{"compound": "TaV4Mn5", "space_group": "P4/mmm", "method": "r2SCAN meta-GGA", "bare plasma frequency ω_pl [eV]": 2.44, "root-mean-square Fermi velocity [×10⁵ m/s]": 2.39, "ρ·λ [×10⁻¹⁶ Ω m²]": 23.7, "ω_p,min [eV]": 1.12, "maximum plasma energy ħω_p [eV]": 2.89, "product of resistivity and electron mean free path along the most favourable axis [×10⁻¹⁶ Ω m²]": 17.5}
{"compound": "Pd₂Au₃In₂", "space_group": "C2/m", "method": "r2SCAN meta-GGA", "bare plasma frequency ω_pl [eV]": 7.06, "root-mean-square Fermi velocity [×10⁵ m/s]": 11.0, "ρ·λ [×10⁻¹⁶ Ω m²]": 11.1, "ω_p,min [eV]": 6.15, "maximum plasma energy ħω_p [eV]": 8.10, "product of resistivity and electron mean free path along the most favourable axis [×10⁻¹⁶ Ω m²]": 8.58}
{"compound": "Mn₅Al", "space_group": "Cmmm", "method": "r2SCAN meta-GGA", "bare plasma frequency ω_pl [eV]": 3.70, "root-mean-square Fermi velocity [×10⁵ m/s]": 3.42, "ρ·λ [×10⁻¹⁶ Ω m²]": 13.3, "ω_p,min [eV]": 3.48, "maximum plasma energy ħω_p [eV]": 3.83, "product of resistivity and electron mean free path along the most favourable axis [×10⁻¹⁶ Ω m²]": 12.4}
{"compound": "Ba₂RhIr₃Sb₄", "space_group": "P4̄m2", "method": "r2SCAN meta-GGA", "bare plasma frequency ω_pl [eV]": 3.54, "root-mean-square Fermi velocity [×10⁵ m/s]": 4.83, "ρ·λ [×10⁻¹⁶ Ω m²]": 20.1, "ω_p,min [eV]": 1.93, "maximum plasma energy ħω_p [eV]": 4.12, "product of resistivity and electron mean free path along the most favourable axis [×10⁻¹⁶ Ω m²]": 14.6}
{"compound": "Ca₃RhAs₂", "space_group": "Pnma", "method": "r2SCAN meta-GGA", "bare plasma frequency ω_pl [eV]": 1.77, "root-mean-square Fermi velocity [×10⁵ m/s]": 2.91, "ρ·λ [×10⁻¹⁶ Ω m²]": 48.4, "ω_p,min [eV]": 0.48, "maximum plasma energy ħω_p [eV]": 2.95, "product of resistivity and electron mean free path along the most favourable axis [×10⁻¹⁶ Ω m²]": 18.4}
{"compound": "Au3Al", "space_group": "C2/m", "method": "r2SCAN meta-GGA", "bare plasma frequency ω_pl [eV]": 7.18, "root-mean-square Fermi velocity [×10⁵ m/s]": 11.4, "ρ·λ [×10⁻¹⁶ Ω m²]": 11.5, "ω_p,min [eV]": 6.34, "maximum plasma energy ħω_p [eV]": 7.99, "product of resistivity and electron mean free path along the most favourable axis [×10⁻¹⁶ Ω m²]": 9.97}
{"compound": "Y₂PtB₁₀", "space_group": "Pbam", "method": "r2SCAN meta-GGA", "bare plasma frequency ω_pl [eV]": 3.35, "root-mean-square Fermi velocity [×10⁵ m/s]": 5.54, "ρ·λ [×10⁻¹⁶ Ω m²]": 25.7, "ω_p,min [eV]": 2.74, "maximum plasma energy ħω_p [eV]": 3.79, "product of resistivity and electron mean free path along the most favourable axis [×10⁻¹⁶ Ω m²]": 19.5}
{"compound": "Sc₂W₄Zn₃C₃", "space_group": "C2/c", "method": "r2SCAN meta-GGA", "bare plasma frequency ω_pl [eV]": 2.60, "root-mean-square Fermi velocity [×10⁵ m/s]": 2.92, "ρ·λ [×10⁻¹⁶ Ω m²]": 23.2, "ω_p,min [eV]": 1.94, "maximum plasma energy ħω_p [eV]": 2.88, "product of resistivity and electron mean free path along the most favourable axis [×10⁻¹⁶ Ω m²]": 18.7}
{"compound": "CoNiB", "space_group": "Fdd2", "method": "r2SCAN meta-GGA", "bare plasma frequency ω_pl [eV]": 2.86, "root-mean-square Fermi velocity [×10⁵ m/s]": 2.25, "ρ·λ [×10⁻¹⁶ Ω m²]": 15.4, "ω_p,min [eV]": 2.65, "maximum plasma energy ħω_p [eV]": 3.09, "product of resistivity and electron mean free path along the most favourable axis [×10⁻¹⁶ Ω m²]": 12.4}
{"compound": "CaNi2GeAs", "space_group": "I4mm", "method": "r2SCAN meta-GGA", "bare plasma frequency ω_pl [eV]": 4.67, "root-mean-square Fermi velocity [×10⁵ m/s]": 4.74, "ρ·λ [×10⁻¹⁶ Ω m²]": 11.5, "ω_p,min [eV]": 4.47, "maximum plasma energy ħω_p [eV]": 5.04, "product of resistivity and electron mean free path along the most favourable axis [×10⁻¹⁶ Ω m²]": 11.3}
{"compound": "Ti3Te4Se2", "space_group": "P3m1", "method": "r2SCAN+rVV10", "bare plasma frequency ω_pl [eV]": 2.29, "root-mean-square Fermi velocity [×10⁵ m/s]": 3.85, "ρ·λ [×10⁻¹⁶ Ω m²]": 40.5, "ω_p,min [eV]": 0.47, "maximum plasma energy ħω_p [eV]": 2.78, "product of resistivity and electron mean free path along the most favourable axis [×10⁻¹⁶ Ω m²]": 27.7}
{"compound": "BaIn₃Sn", "space_group": "Imm2", "method": "r2SCAN meta-GGA", "bare plasma frequency ω_pl [eV]": 4.51, "root-mean-square Fermi velocity [×10⁵ m/s]": 9.95, "ρ·λ [×10⁻¹⁶ Ω m²]": 25.5, "ω_p,min [eV]": 1.69, "maximum plasma energy ħω_p [eV]": 6.00, "product of resistivity and electron mean free path along the most favourable axis [×10⁻¹⁶ Ω m²]": 15.0}